Simulation summary

HSE gives a substitutional Si impurity at the Zr site (SiZr) in t-ZrO2 (with the pure elements as reservoirs) (remark: a hybrid suits this metal reservoir poorly; not checked against measurements) a formation energy with Fermi level at valence band top (charge -2) of 14.20 eV.